First-principles data

Crystal & Symmetry & System & Method & Volume [Å³/atom] \\
\hline
Ti2VSi3 & Amm2, orthorhombic & (100) in-plane biaxial strain of -0.8% & PBEsol & 13.5 \\
V3CrRu4 & Im-3m & - & PET-OMat-S (machine-learned potential) & 13.5 \\
ordered Ba0.5Sr0.5Cl2 & R-3m, rhombohedral & - & PBEsol & 29.5 \\
TiOs2Si & Fm-3m, cubic & - & HISS & 13.2 \\